First-principles data

Compound	Symmetry	Theory	Theoretical energy gap [eV]
Pt2CrSi3	Pmc2_1	r²SCAN	0.00
SrPd(SO4)2	R-3	HSE06	3.49
GeIrS3	P21/m	HSE06	0.00
Ga2MnSc6	P-62m	r²SCAN	0.00
Cr3Mn13O32	C2/m	HSE06	2.12
Cr3Sr2O8	P-1	r2SCAN+U	0.60
Ti2PbO5	Pmmn	HSE06	3.76
Zr3CaK2O8	R3m	HSE06	5.79